{"formula": "Zr-Ti compound ZrTi", "sg": "Pmma", "xc": "DFT-PBEsol", "lowest plasma frequency of any direction [eV]": 3.74, "highest plasma frequency of any direction [eV]": 3.93, "plasma frequency along a [eV]": 3.74, "plasma frequency along b [eV]": 3.93, "plasma frequency along c [eV]": 3.76, "root-mean-square Fermi velocity [10⁵ m/s]": 3.33}
{"formula": "YCuGaSi", "sg": "Cmcm", "xc": "DFT-r2SCAN", "lowest plasma frequency of any direction [eV]": 3.61, "highest plasma frequency of any direction [eV]": 4.77, "plasma frequency along a [eV]": 4.77, "plasma frequency along b [eV]": 3.61, "plasma frequency along c [eV]": 4.73, "root-mean-square Fermi velocity [10⁵ m/s]": 7.26}
{"formula": "In8Sn2O15 (indium tin oxide)", "sg": "C2/c", "xc": "DFT-r2SCAN", "lowest plasma frequency of any direction [eV]": 2.79, "highest plasma frequency of any direction [eV]": 3.39, "plasma frequency along a [eV]": 3.33, "plasma frequency along b [eV]": 3.39, "plasma frequency along c [eV]": 2.80, "root-mean-square Fermi velocity [10⁵ m/s]": 8.35}
{"formula": "LiCu12Al16", "sg": "I-43m", "xc": "DFT-PBEsol", "lowest plasma frequency of any direction [eV]": 5.03, "highest plasma frequency of any direction [eV]": 5.03, "plasma frequency along a [eV]": 5.03, "plasma frequency along b [eV]": 5.03, "plasma frequency along c [eV]": 5.03, "root-mean-square Fermi velocity [10⁵ m/s]": 6.72}
{"formula": "K3Ge (potassium germanide)", "sg": "P1", "xc": "DFT-r2SCAN", "lowest plasma frequency of any direction [eV]": 1.37, "highest plasma frequency of any direction [eV]": 2.15, "plasma frequency along a [eV]": 2.15, "plasma frequency along b [eV]": 1.45, "plasma frequency along c [eV]": 1.48, "root-mean-square Fermi velocity [10⁵ m/s]": 3.71}
{"formula": "Li-Mn-Au compound LiMnAu", "sg": "P4/nmm", "xc": "DFT-r2SCAN", "lowest plasma frequency of any direction [eV]": 1.77, "highest plasma frequency of any direction [eV]": 5.10, "plasma frequency along a [eV]": 5.10, "plasma frequency along b [eV]": 5.10, "plasma frequency along c [eV]": 1.77, "root-mean-square Fermi velocity [10⁵ m/s]": 5.09}
{"formula": "Pt-Au-In-Bi compound PtAuInBi", "sg": "P-6m2", "xc": "DFT-r2SCAN", "lowest plasma frequency of any direction [eV]": 3.65, "highest plasma frequency of any direction [eV]": 5.97, "plasma frequency along a [eV]": 5.97, "plasma frequency along b [eV]": 5.97, "plasma frequency along c [eV]": 3.65, "root-mean-square Fermi velocity [10⁵ m/s]": 7.54}
{"formula": "Pr23Os7Cd4", "sg": "P63mc", "xc": "DFT-r2SCAN", "lowest plasma frequency of any direction [eV]": 0.81, "highest plasma frequency of any direction [eV]": 0.90, "plasma frequency along a [eV]": 0.90, "plasma frequency along b [eV]": 0.90, "plasma frequency along c [eV]": 0.81, "Fermi velocity [10⁵ m/s]": 1.00}
{"formula": "TaVN (tantalum vanadium nitride)", "sg": "P4/nmm", "xc": "DFT-r2SCAN", "lowest plasma frequency of any direction [eV]": 2.63, "highest plasma frequency of any direction [eV]": 6.02, "plasma frequency along a [eV]": 6.02, "plasma frequency along b [eV]": 6.02, "plasma frequency along c [eV]": 2.63, "root-mean-square Fermi velocity [10⁵ m/s]": 5.45}
{"formula": "Y-Zn-Ga compound YZnGa2", "sg": "Cmcm", "xc": "DFT-r2SCAN", "lowest plasma frequency of any direction [eV]": 3.50, "highest plasma frequency of any direction [eV]": 4.98, "plasma frequency along a [eV]": 4.87, "plasma frequency along b [eV]": 3.50, "plasma frequency along c [eV]": 4.98, "root-mean-square Fermi velocity [10⁵ m/s]": 7.07}
{"formula": "Tb3ZrS6 (terbium zirconium sulfide)", "sg": "Pnnm", "xc": "DFT-r2SCAN", "lowest plasma frequency of any direction [eV]": 0.91, "highest plasma frequency of any direction [eV]": 3.02, "root-mean-square Fermi velocity [10⁵ m/s]": 3.26, "resistivity times mean free path [10⁻¹⁶ Ω m²]": 58.1, "resistivity times mean free path, along the best axis [10⁻¹⁶ Ω m²]": 25.4, "resistivity times mean free path, along the worst axis [10⁻¹⁶ Ω m²]": 175.6}
{"formula": "Ca2YCu3O6", "sg": "C2/m", "xc": "DFT-r2SCAN", "lowest plasma frequency of any direction [eV]": 0.42, "highest plasma frequency of any direction [eV]": 4.92, "plasma frequency along a [eV]": 3.17, "plasma frequency along b [eV]": 4.92, "plasma frequency along c [eV]": 4.14, "root-mean-square Fermi velocity [10⁵ m/s]": 7.27}